According to r2SCAN+rVV10 shifted to the HSE06 gap, Ag2CdSnSe2S2 in C2 has a refractive index at 589 nm (along b) of 2.72, a refractive index at 589 nm (at 9° from c) of 2.73 and a refractive index at 589 nm (nearly perpendicular to the bc plane) of 2.99.
At the r2SCAN+U shifted to the HSE06 gap level, PaUTi2O8 in P1 shows a refractive index at 589 nm (at 24° from a) of 2.17, a refractive index at 589 nm (at 27° from b) of 2.56 and a refractive index at 589 nm (at 61° from c) of 2.84.
At the r2SCAN+rVV10 shifted to the HSE06 gap level, LaGaPo2 in R-3m shows a refractive index at 589 nm (across c) of 4.73 and a refractive index at 589 nm (along c) of 4.50.
According to r2SCAN+rVV10 shifted to the HSE06 gap, TlBa2LaSe4 in P2/m has a refractive index at 589 nm (at 31° from a) of 2.65, a refractive index at 589 nm (along b) of 2.69 and a refractive index at 589 nm (at 12° from c) of 2.79.
At the r2SCAN shifted to the HSE06 gap level, D-type Tm2S3 shows a refractive index at 589 nm (along c) of 2.56, a refractive index at 589 nm (along b) of 2.58 and a refractive index at 589 nm (perpendicular to the bc plane) of 2.60.
According to r2SCAN shifted to the HSE06 gap, CsRbMgSn in Amm2 has a refractive index at 589 nm (along a) of 3.89, a refractive index at 589 nm (along b) of 2.32 and a refractive index at 589 nm (along c) of 3.51.
According to r2SCAN shifted to the HSE06 gap, Na3Ga2RhO6 in C2/m has a refractive index at 589 nm (perpendicular to the ab plane) of 1.86, a refractive index at 589 nm (along a) of 2.02 and a refractive index at 589 nm (along b) of 2.02.
According to r2SCAN+rVV10 shifted to the HSE06 gap, γ-CsPbCl3 has a refractive index at 589 nm (along a) of 1.98, a refractive index at 589 nm (along b) of 2.00 and a refractive index at 589 nm (along c) of 1.97.
According to r2SCAN+rVV10 shifted to the HSE06 gap, C4H4Ag2O4S in P2_1/c has a refractive index at 589 nm (nearly perpendicular to the ab plane) of 1.82, a refractive index at 589 nm (at 8° from a) of 1.97 and a refractive index at 589 nm (along b) of 1.98.
According to r2SCAN shifted to the HSE06 gap, SrCuF5 in C2/c has a refractive index at 589 nm (along b) of 1.55, a refractive index at 589 nm (perpendicular to the bc plane) of 1.61 and a refractive index at 589 nm (along c) of 1.77.
According to r2SCAN shifted to the HSE06 gap, Na2AgInF6 in R3 has a refractive index at 589 nm (across c) of 1.48 and a refractive index at 589 nm (along c) of 1.47.
According to r2SCAN+rVV10 shifted to the HSE06 gap, Hg(HF)2(AsF6)2 in P-1 has a refractive index at 589 nm (at 18° from c) of 1.45, a refractive index at 589 nm (at 41° from a) of 1.46 and a refractive index at 589 nm (at 40° from b) of 1.48.
At the r2SCAN shifted to the HSE06 gap level, LiIn2PaS6 in R3 shows a refractive index at 589 nm (across c) of 2.96 and a refractive index at 589 nm (along c) of 2.91.
At the r2SCAN+rVV10 shifted to the HSE06 gap level, LiTlSnTe2 in C2/m shows a refractive index at 589 nm (at 3° from c) of 3.69, a refractive index at 589 nm (along b) of 4.37 and a refractive index at 589 nm (nearly perpendicular to the bc plane) of 4.67.
At the r2SCAN+rVV10 shifted to the HSE06 gap level, RbSb2Se4 in P-1 shows a refractive index at 589 nm (at 13° from a) of 3.50, a refractive index at 589 nm (at 33° from c) of 4.04 and a refractive index at 589 nm (at 28° from b) of 4.49.
At the r2SCAN shifted to the HSE06 gap level, Ba3CaBi2O9 in Immm shows a refractive index at 589 nm (along a) of 2.24, a refractive index at 589 nm (along b) of 2.30 and a refractive index at 589 nm (along c) of 2.26.